Calculations on a Ga atom (bonded to 3 C, and to O of the surface) of intact adsorbed GaMe3 on pristine surface of amorphous InGaZnO4 (coverage 0.86 per nm²) with PBEsol ΔSCF on r²SCAN+rVV10 geometries (remark: its lab check passed, but had no case like this; one small patch, and a learned potential made the glass; its calibration, in a metal, may not carry over; at best metastable, as a reacted form is lower) yield an EB(Ga 2p3/2) (adsorbate-free surface E_vac = 0, calibrated to one experimental line) of 1122.08 eV.
With rev-vdW-DF2//r²SCAN+rVV10, we obtain for the reaction CCTBA → CO* + C11H10Co2O5* (dissociative adsorption) on clean α-Al2O3(0001) surface (1.37 nm² cell) (remark: not checked against measurements) a reaction energy with the separated reactants as the zero of energy, to the product of 0.17 eV and an E_rxn at the most stable site found (product vs. separated reactants) of -0.46 eV.
Calculations on the Al vacancy on Ca-terminated C15 Al2Ca(100) (ideal cut, lowest-energy termination) with DFT (PBEsol) (remark: the same calculation in r2SCAN missed its lab check on pure metals' adatoms; its lowest form is Ca vacancy plus Ca on Al's site; this ideal face wouldn't be stable in equilibrium) yield a diffusion barrier along the faster of two orthogonal surface directions of 0.74 eV, an activation energy of diffusion, formation plus migration (along the faster of two perpendicular surface axes, stoichiometric crystal at 300 °C) of 1.15 eV, a migration barrier counted from the lowest metastable state on its path (along the faster of two perpendicular surface axes) of 0.62 eV, a migration energy along the slower of two perpendicular surface directions of 1.68 eV, an activation energy of diffusion, formation plus migration (along the slower of two perpendicular surface axes, stoichiometric crystal at 300 °C) of 2.09 eV and a migration barrier counted from the lowest metastable state on its path (along the slower of two perpendicular surface axes) of 1.56 eV.
Calculations on interstitial Al in monoclinic ZrO2 [P21/c] (in the growth that favours it most, with chemical potentials relative to the elements of -0.49 eV for Al) with r²SCAN with HSE06 band edges (remark: a lower state may be missing; not checked against measurements) yield a formation energy at the VBM for charge state +3 of -8.90 eV, a formation energy at the VBM for charge state +1 of -0.29 eV and a midgap formation energy of -1.09 eV.
Calculations on Si on Sn's site in free-standing monolayer 1T-SnSe2 with dielectric-dependent range-separated hybrid r²SCAN (remark: such values missed their lab check) yield a (2+/0) level relative to the valence band maximum of 0.52 eV, a (2+/0) level's depth below the conduction band minimum of 1.84 eV and a charge-state transition energy E(+2/0) on the absolute vacuum scale of -6.53 eV.
Calculations on Ti on Hf's site in monoclinic HfO2 [P21/c] (in its lowest form at each charge) with DD-r²SCAN (remark: not checked against measurements) yield a defect relaxation volume for q = 0 of -5.1 Å3, a slope of the defect formation energy versus biaxial strain in the (001) plane (tensile positive) for charge state 0 of 116 meV/% and a strain derivative of the defect formation energy under uniaxial tension along [100], charge state 0 of 32 meV/%.
With ωB97M-V/SMD//B3LYP-D4, we obtain for the Si(NH2)2(OH)-NH2 + H3O⁺ acid hydrolysis reaction in water (Si–N cleavage, silicon nitride cluster model) (3 further explicit waters, etchant at 1 mol/L, associative path) (remark: this method missed its lab check; ωB97M-V's Si-N barriers are far below those from measured etch rates) an effective activation Gibbs energy at 25 °C (maximum rise above the lowest preceding minimum, reactants included) of 33.5 kJ mol⁻¹ and a lg(k/s⁻¹) per bond from Eyring theory at 25 °C and c(etchant) = 1 mol/L of 6.9.
Calculations on a 6-atom Co cluster on bare Ti-terminated TiN(111) (lowest flat-lying form) with DFT (PBEsol) (remark: the slab's magnetism may be an artefact) yield a min. d(Co–Co), intracluster of 2.38 Å, a distance to the nearest surface Ti atom of 2.32 Å, a cluster charge by Bader (QTAIM) partitioning of -3.56 e, a Hirshfeld-partitioned net spin moment on the supported cluster of 5.5 μ_B and an E_adh, frozen free-cluster reference (positive = bound) of 17.59 eV.
Calculations on tetragonal (P42/nmc) Hf0.5Zr0.5O2 with Y on 12.5% of the cation sites and compensating vacancies on 3.12% of the O sites (clamped to the polar phase's (001) plane at 0% biaxial strain, in its own lowest orientation, one quasi-random Hf14Zr14Y4O62 cell) with DFT-LDA (remark: not checked against measurements; the tetragonal cell is distorted, and is tetragonal only on average) yield a shortest pseudocubic lattice parameter of 5.036 Å, a bpc (apc ≤ bpc ≤ cpc) of 5.059 Å and a longest pseudocubic lattice constant of 5.195 Å.
Calculations on the reaction in which HCl cleaves the Zr–N bond of Zr(OH)3-NHZr(OH)3, a model fragment of an oxidised zirconium nitride surface, in an aqueous medium (3 further explicit waters, etchant at 1 mol/L, its parts already together, a path on which the metal first binds the new group) with PBE0-D3(BJ)/SMD//B3LYP-D4 (remark: this method missed its lab check; the change with temperature is unreliable; rough, as its top isn't a saddle; the metal has fewer neighbors than in many solids, so may react far more easily than its film; the metal may hold too few waters; ωB97M-V's barriers on metals are below measured ones; forms with a further bridge, which can be much lower, were left out) yield a log10 of the pseudo-first-order Eyring rate constant per bond in s⁻¹ at 80 °C and 1 mol/L preassociated etchant of 5.0.
With LAK on r²SCAN geometries, we obtain for an H atom (neighbours Zn at 1.78 Å (which has 4 O), Zn at 1.81 Å (3 O), Zn at 1.98 Å (4 O); nearest O at 2.46 and 2.54 Å) at interstitial H (charge 0; as H on metal; nearest metals Zn at 1.8 Å, Zn at 1.8 Å, Zn at 2.0 Å, Zn at 2.6 Å and Ga at 2.8 Å) in amorphous Ga-Zn-O with Ga:Zn = 1:2 (remark: a learned potential made the glass; the structure isn't a minimum in HSE06; this form is never the stable one in HSE06) a s-channel spin population in the atom's projector augmented-wave sphere of 0.143 electrons.
With RPBE//PBE0-D3(BJ), we obtain for the gas-phase reaction SiI3N(CH3)2 → CH3NCH2 + SiHI3 (remark: not checked against measurements) a ΔHr(T = 298 K) of 107.1 kJ mol⁻¹.
Calculations on a surface Si atom (bonded to 3 N, and to O of the adsorbate; 1.4 Å below the adsorbate-free surface's top heavy atom) beside reacted MeCHO (turned into C2H6NO (with NH2 from the slab, on Si)) on β-Si3N4(0001) surface with 6.0 NH2 and 6.0 NH groups per nm² (coverage 0.67 per nm²) with r²SCAN on r²SCAN+rVV10 geometries (remark: other products may be lower) yield a Bader atomic charge q(Si) in the electronic ground state of 3.12 e and a final-state Bader charge of Si, including the core-hole charge of 3.16 e.
Calculations on Nb5Pd4P4 [I4/m] (r2SCAN structure) with HSE06 hybrid DFT yield a resistivity–mean free path product for transport along a, constant-λ approximation of 25.5 ×10⁻¹⁶ Ω m², a ρ₀λ product along c (constant mean free path approximation) of 22.3 ×10⁻¹⁶ Ω m² and a ρ0λ from the directionally averaged conductivity in the constant-mean-free-path approximation of 24.4 ×10⁻¹⁶ Ω m².
Calculations on an O atom (neighbours Ga at 1.82 Å (which has 4 O), Zn at 1.87 Å (4 O), Ga at 1.88 Å (3 O); 3.06 Å from the defect) at an O vacancy (charge 0; the missing O was bonded to 3 Ga; nearest metals Ga at 1.4 Å, Ga at 1.7 Å, Ga at 1.9 Å, Zn at 3.5 Å and Zn at 3.5 Å) in amorphous multicomponent oxide with In, Ga and Zn cations in a mole ratio of 1:3:2 with r2SCAN meta-GGA (remark: not checked against measurements; a learned potential made the glass; with the core hole its sign may differ) yield an O 1s XPS binding energy shift (initial-state approximation) referenced to the mean of all O sites in the defect-free film of -0.17 eV and a change in the atom's initial-state O 1s binding energy on introducing the defect of -0.37 eV.
Calculations on gaseous SiFBrI2⁻ (doublet, anion of: bromofluorodiiodosilane) with ωB97X-D3(BJ) yield a Hirshfeld charge on Si of 0.15 e, a Hirshfeld charge on F of -0.23 e, a Hirshfeld charge on Br of -0.23 e, a Hirshfeld partial charge on each iodine atom of -0.34 e, a Hirshfeld atomic spin population of silicon of 0.38 and a Hirshfeld atomic spin population of fluorine of 0.01.
With HSE06-D3(BJ)//r²SCAN+rVV10, we obtain for the reaction Mo(CO)6 → Mo(CO)5* + CO at a full inhibitor layer of 1,3-dimethylimidazol-2-ylidene (bound by IMe + H* → C5H9N2*; 0.7 per nm²) on amorphous SiO2 with 4.1 OH/nm² (1.45 nm² cell) (remark: not checked against measurements; an unconfirmed saddle; one patch of a glass that a learned potential made; the slab has a lower form) an ETS − E(separated reactants) of 0.51 eV, an activation barrier from the adsorbed state of 1.17 eV and a transition-state energy difference between the inhibited and uninhibited surfaces (inhibited − uninhibited, each at its best site) of 0.26 eV.
Calculations on the reaction Rh(cod)(Cp)* → Rh(cyclo[CCHCHCHCH])(cod)* + H* on Rh(111) precovered with 3.8 NH per nm² (1.57 nm² cell, cod: 1,5-cyclooctadiene) with rev-vdW-DF2 (remark: this method missed its lab check on clean surfaces' barriers) yield a forward activation barrier from the adsorbed reactant of 0.26 eV.
Calculations on a Ga dopant on a Li site in LiNbO3-type TaLiO3 (with the pure elements as reservoirs) with rev-vdW-DF2 with HSE06 band edges (remark: not checked against measurements) yield a midgap formation energy of 0.41 eV and a most stable charge state with the Fermi level at midgap of 2 e.
Calculations on the gas-phase reaction MoO2Cl2(thf) → MoO2Cl2 + THF (thf: tetrahydrofuran) with ωB97M(2)//PBE0-D3(BJ) (remark: this method missed its lab check) yield a bond dissociation energy at 298 K (as an enthalpy) of 58.2 kJ mol⁻¹.
With harmonic transition-state theory on rev-vdW-DF2, we obtain for the reaction Ru(tmm)* → Ru* + tmm* on Ru(10-15) (tmm: trimethylenemethane) (remark: this method missed its lab check on barriers; the saddle is mainly another motion than the bond's breaking) a log10 of the rate constant of the forward reaction in s⁻¹ at 200 °C of 8.5, a log10 of the rate constant of the forward reaction in s⁻¹ at 300 °C of 9.2, a log10 of the rate constant of the forward reaction in s⁻¹ at 400 °C of 9.7 and a log10 kb (s⁻¹ per site, unit coverages) at 300 °C of 9.4.
With harmonic transition-state theory on RPBE//rev-vdW-DF2, we obtain for the reaction Al(acac)(CH3)* → Al(CH3)* + acac* on Al/Co-terminated CoAl(110) (acac: acetylacetonate) (remark: the saddle has no imaginary mode on a rigid slab; DFT didn't follow the whole path) a log10 kb (s⁻¹ per site, unit coverages) at 300 °C of 8.2.
With r2SCAN meta-GGA, we obtain for C-substituted GaAs (F-43m, 1.56% C occupancy on the Ga site, 3.4×10²⁰ cm⁻³) (periodic array of neutral dopants, at the undoped r2SCAN lattice, site symmetry -43m) (remark: not checked against measurements) a mean bond distance between the carbon atom and its first neighbours of 2.158 Å, a C displacement from the substitutional site of 0.00 Å and an average first-nearest-neighbor (1NN) distance at the host site prior to substitution of 2.454 Å.
With PBE0-D3(BJ)//ωB97X-D3(BJ), we obtain for gaseous GeCl3(NHMe) (name: trichloro(methylamino)germane) (remark: not checked against measurements) an IP_vert of 9.69 eV, an adiabatic ionization energy of 8.90 eV, an adiabatic EA of 1.49 eV and a vertical electron detachment energy of the anion of 3.26 eV.